DFT results

We ran r²SCAN+rVV10 on m-phase Hf₀.₅Zr₀.₅O₂ (P21/c) with a tellurium content of 12.5% of all cations (fully relaxed Hf₁₄Zr₁₄Te₄O₆₄ supercell, one special quasi-random structure) and found that its mean static permittivity (at fixed strain) is 22.3, its lowest principal static permittivity (at fixed strain) is 18.7, its middle principal static permittivity (at fixed strain) is 22.9 and its highest principal static permittivity (at fixed strain) is 25.4.
When a Ga atom (bonded to 3 N at 1.87 to 1.89 Å; 0.0 Å from the defect's centre; 1.1 Å into the GaN from the interface at the Ga face (0001) of GaN) at a Ga dangling bond (backed by three N) (charge +1; 1.1 Å into the GaN from the interface at the Ga face (0001) of GaN) in a stack of SiO₂ on polar GaN surfaces is calculated with r²SCAN ΔSCF on HSE06 geometries (remark: atoms' shifts narrowly missed their lab check; one small model of the interface), the core-level Ga 2p binding-energy shift (relative to the mean line inside the GaN without the defect) is 1.33 eV.
We ran DFT-r2SCAN on a Ga atom (neighbours O at 1.81, 1.84 and 1.85 Å; nearest metal In at 2.83 Å; 1.6 Å from the defect) at an O vacancy (charge +1; the missing O was bonded to 2 In and 1 Ga; nearest metals Ga at 1.6 Å, In at 2.0 Å, Zn at 3.2 Å, Zn at 3.3 Å and In at 3.3 Å) in amorphous oxide with a metal composition of In:Ga:Zn = 5:1:6 (remark: not checked against measurements; a learned potential made the glass; this method's Ga and In couplings were 30 to 70% too small in two measured radicals; the isotropic part lacks core polarization; this form is never the stable one in HSE06) and found that its isotropic ⁶⁹Ga hyperfine coupling is 633 MHz, its principal ⁶⁹Ga hyperfine value (smallest in size) is 575 MHz, its principal ⁶⁹Ga hyperfine value (middle in size) is 578 MHz and its principal ⁶⁹Ga hyperfine value (largest in size) is 746 MHz.
When an O atom (bonded to 4 In; 2.74 Å from the defect) at interstitial H (charge -1; as a hydroxyl; nearest metals In at 2.6 Å, In at 2.6 Å, In at 3.2 Å, Ga at 3.2 Å and In at 3.3 Å) in amorphous In-Ga-O with In:Ga = 3:1 is calculated with DFT-r2SCAN (remark: such values missed their lab check; a learned potential made the glass; it may ionize in a larger cell; metals trap two of the electrons, and in HSE06 such forms are almost never as stable as charge +1), the quadrupole coupling C_Q of ¹⁷O is 1.86 MHz and the field-gradient asymmetry η is 0.46.